Co incorporated on the Ir sublattice (site 2 of 3) in WIr2Rh [Amm2, no. 38] (1-in-16 replacement) was studied in HSE06, where its N(E) within ~0.4 eV of E_F equals 0.482 states/eV per atom.

ScRhPtZn [F-43m, no. 216] was studied in r2SCAN (remark: doubtful), where its N(E) within ~0.4 eV of E_F equals 0.369 states/eV per atom.

Within PBEsol, a neutral Ir vacancy (next to 10 Ir and 2 V) in VIr7 [Fm-3m] (32-atom cell) is found to have a N(E) within ~0.4 eV of E_F of 0.860 states/eV per atom.

SrMgCu2 [P6_3/mmc, no. 194] was studied in LDA, where its N(E) within ~0.4 eV of E_F equals 0.459 states/eV per atom.

Neutral antisite Pd on the Mg sublattice in MgHfPd2 [P6_3/mmc, no. 194] (32-atom host supercell) was studied in PBEsol, where its N(E) within ~0.4 eV of E_F equals 0.542 states/eV per atom.

Mo substituting for V in VRuRhZn [F-43m] (1 in 8) was studied in optB86b-vdW, where its N(E) within ~0.4 eV of E_F equals 0.715 states/eV per atom.

Cd substituting for Al (site 1 of 5) in MgLa2Al7 [P-4m2] (1 in 28) was studied in optB88-vdW, where its N(E) within ~0.4 eV of E_F equals 0.430 states/eV per atom.

Ni incorporated on the Au sublattice (14-fold site) in Mg2Au3Ag3 [Immm, no. 71] (1-in-12 replacement) was studied in PBEsol, where its N(E) within ~0.4 eV of E_F equals 0.305 states/eV per atom.

Zn substituting for Sn (5-fold site) in Ca2Pt4AuSn3 [C222] (1 in 9) was studied in r2SCAN+SOC, where its N(E) within ~0.4 eV of E_F equals 0.413 states/eV per atom.

W incorporated on the vanadium sublattice in V2Pd9Al [P4/mmm, no. 123] (1-in-8 replacement) was studied in r2SCAN, where its N(E) within ~0.4 eV of E_F equals 0.669 states/eV per atom, its spin polarisation near the Fermi level equals 41.63 %, its net spin magnetic moment per cell equals 9.171 Bohr magnetons and its maximum site-projected spin moment equals 1.733 Bohr magnetons.

Within r2SCAN, neutral antisite Al on the Ir sublattice (11-fold site) in Ir3Al4 [R-3m, no. 166] (28-atom host supercell) is found to have a N(E) within ~0.4 eV of E_F of 0.269 states/eV per atom.

Within WC, a neutral Ga vacancy (next to 1 N) in Ga2AlN2P [P3m1] (24-atom cell) is found to have a N(E) within ~0.4 eV of E_F of 0.147 states/eV per atom.

Si incorporated on the As sublattice in Ta5As2P3 [P-6m2, no. 187] (1-in-6 replacement) was studied in rev-vdW-DF2 (remark: doubtful), where its N(E) within ~0.4 eV of E_F equals 0.341 states/eV per atom.

Within r2SCAN, a neutral Co vacancy in Ru2CoNi2Al5 [P4mm, no. 99] (40-atom host supercell) is found to have a N(E) within ~0.4 eV of E_F of 0.394 states/eV per atom, a spin polarisation near the Fermi level of 3.61 %, a net spin magnetic moment per cell of 1.142 Bohr magnetons and a maximum site-projected spin moment of 0.793 Bohr magnetons.

Within vdW-DF3-opt1, Sb incorporated on the Sn sublattice (site 2 of 3) in La2PdCu3Sn4 [C222, no. 21] (1-in-12 replacement) is found to have a N(E) within ~0.4 eV of E_F of 0.436 states/eV per atom.

Within revTPSS, Mo incorporated on the Al sublattice in L21 NbRu2Al (1-in-8 replacement) is found to have a N(E) within ~0.4 eV of E_F of 0.301 states/eV per atom.

A neutral Pd vacancy (site 2 of 4) in Sr2Pd3AsP2 [Immm, no. 71] (32-atom host supercell) was studied in SG4, where its N(E) within ~0.4 eV of E_F equals 0.360 states/eV per atom.

ScNi2Sb [Fm-3m, no. 225] was studied in PBEsol, where its N(E) within ~0.4 eV of E_F equals 0.479 states/eV per atom.

Within rMS-RPBEl, NbFeSe2 [P2_1/c, no. 14] is found to have a N(E) within ~0.4 eV of E_F of 0.428 states/eV per atom, a spin polarisation near the Fermi level of -12.66 % and a maximum site-projected spin moment of 2.336 Bohr magnetons.

Neutral antisite Pd on the Sb sublattice (site 3 of 3) in Sr2PdPt3Sb4 [P-4m2, no. 115] (30-atom host supercell) was studied in HSE06, where its N(E) within ~0.4 eV of E_F equals 0.376 states/eV per atom.

A neutral N vacancy in Ti3HfCN3 [Pm-3m, no. 221] (32-atom host supercell) was studied in HSE06, where its N(E) within ~0.4 eV of E_F equals 0.299 states/eV per atom.

Hf3TiTa4Cr4 [P2/m, no. 10] was studied in r2SCAN, where its N(E) within ~0.4 eV of E_F equals 0.944 states/eV per atom and its energy of mixing ΔE_mix (reference states: TiTaCr and HfTaCr, both in space group Imma) equals 6.006 meV atom⁻¹.

A neutral N self-interstitial in Hf2InN [R3m, no. 160] (28-atom host supercell) was studied in r2SCAN, where its N(E) within ~0.4 eV of E_F equals 0.364 states/eV per atom.

Y incorporated on the La sublattice in La2Rh2In [P4/mbm, no. 127] (1-in-12 replacement) was studied in rev-vdW-DF2, where its N(E) within ~0.4 eV of E_F equals 0.656 states/eV per atom.